Computed values

At the vdW-DF-cx level, Pb2ZrNbO6 [I4mm] shows a formation energy of -2.5 eV per atom.
At the r²SCAN level, IrNi3Si4 [Cc] (-0.8% uniaxial strain along [001]) shows a longest center-to-vertex distance in the Ir coordination polyhedron of 2.450 Å and an average transverse strain of 0.209 %.
At the PBE level, TiSe2O6 [P21/c] shows a lowest ω_opt(Γ) (< 0 if imaginary) of 26.41 1/cm.
At the PET-OMat-S (machine-learned potential) level, Hf2ZrNbO8 [No. 25] (-2% biaxial strain parallel to (001)) shows a volume of 11 Å^3/atom.
According to r²SCAN, Ge3Si3N8 [No. 9] (at p = 20 GPa) (remark: doubtful) has a hole effective mass (harmonic mean over directions) of 1.378 m_0.
According to PBEsol, fluorite-type CoSi2 (-1.5% biaxial strain parallel to (001)) has a D(E) averaged from about 0.2 eV below to about 0.2 eV above E_F of 0.338 states/eV per atom, an average band velocity magnitude at E_F of 7.502 10⁵ m/s, an E(ε) − E(0) of 4.353 meV per atom and a mean biaxial stress (tension positive) of -3.494 GPa.
According to LDA, InSbS3 [R3m] has a CBM effective mass of 0.26 m_0.
At the CHGNet 0.3.0 (machine-learned potential) level, MgCuMn4O8 [F-43m] shows a volume of 11 Å^3/atom.